Computed values

Sr2SeBr2 in P-3m1 by r²SCAN+rVV10 => shear modulus μ 12 GPa, Young's modulus 31 GPa
rock salt NiO by r²SCAN+rVV10 => shear modulus μ 103 GPa, Young's modulus 267 GPa; vs lab value: shear modulus 84 GPa (298 K, fully dense), Young's modulus 220 GPa (298 K, fully dense)
PrSbO4 in P21/c, #14 by r2SCAN => shear modulus μ 41 GPa, Young's modulus 113 GPa
Sr2AgO2Cl in R-3m by r2SCAN => shear modulus μ 19 GPa, Young's modulus 50 GPa
MgSn3 in Pm-3m by r²SCAN+rVV10 => shear modulus μ 13 GPa, Young's modulus 36 GPa
Hf4ZrC5 in I4/m by r2SCAN => shear modulus μ 189 GPa, Young's modulus 450 GPa
Al5As3Se3 in Cm, #8 by r2SCAN => shear modulus μ 33 GPa, Young's modulus 83 GPa
ScZr2Sn in Cmcm, #63 by r2SCAN => shear modulus μ 45 GPa, Young's modulus 114 GPa
La4Ru in C2/m, #12 by r2SCAN => shear modulus μ 13 GPa, Young's modulus 33 GPa
cubic BaCeO3 by r²SCAN+rVV10 => shear modulus μ 57 GPa, Young's modulus 149 GPa
Ag12Zn12In11NbSe36 in Cm by r²SCAN+rVV10 => shear modulus μ 17 GPa, Young's modulus 45 GPa
ScRhGe in P-62m, #189 by r2SCAN => shear modulus μ 79 GPa, Young's modulus 202 GPa
BaCo3(P2O7)2 in P21/c by r²SCAN+U => shear modulus μ 46 GPa, Young's modulus 119 GPa
MgHfO3 in R-3, #148 by r²SCAN+rVV10 => shear modulus μ 84 GPa, Young's modulus 215 GPa
CaY2O in R-3m, #166 by r2SCAN => shear modulus μ 29 GPa, Young's modulus 74 GPa
BaTeO4 in P21/c, #14 by r2SCAN => shear modulus μ 29 GPa, Young's modulus 73 GPa
Lu3SeS2 in P-3m1, #164 by r2SCAN => shear modulus μ 45 GPa, Young's modulus 118 GPa
Pd6BeSb2 in P-62m, #189 by r2SCAN => shear modulus μ 48 GPa, Young's modulus 129 GPa
Sc5O7 in C2/m, #12 by r2SCAN => shear modulus μ 94 GPa, Young's modulus 242 GPa
CeBi2O4Se in P4/mmm, #123 by r²SCAN+rVV10 => shear modulus μ 34 GPa, Young's modulus 92 GPa
Cu4Zn3Ga2 in P4/mmm, #123 by r2SCAN => shear modulus μ 41 GPa, Young's modulus 110 GPa
Sr3SbAs in P21/c, #14 by r²SCAN+rVV10 => shear modulus μ 19 GPa, Young's modulus 48 GPa
BeIn2GeN4 in Pmn21, #31 by r²SCAN+rVV10 => shear modulus μ 83 GPa, Young's modulus 213 GPa
Ir3S8 in R-3, #148 by r2SCAN => shear modulus μ 89 GPa, Young's modulus 216 GPa
InGaBi2 in I-42d by r2SCAN => shear modulus μ 20 GPa, Young's modulus 52 GPa
Cs3PbSb3 in Cm, #8 by r²SCAN+rVV10 => shear modulus μ 7 GPa, Young's modulus 19 GPa
Ba3Ta4NbO15 in P4/mbm, #127 by r2SCAN => shear modulus μ 106 GPa, Young's modulus 268 GPa
Ba3Co(CN)3 in P63/m, #176 by r²SCAN+rVV10 => shear modulus μ 26 GPa, Young's modulus 67 GPa
CdGa4P4S in R3m, #160 by r2SCAN => shear modulus μ 46 GPa, Young's modulus 117 GPa
LiNiVO4 in Imma, #74 by r²SCAN+U => shear modulus μ 72 GPa, Young's modulus 183 GPa
Ta3Cd2N in P4132 by r2SCAN => shear modulus μ 113 GPa, Young's modulus 286 GPa
AuGa in P21/m, #11 by r2SCAN => shear modulus μ 31 GPa, Young's modulus 85 GPa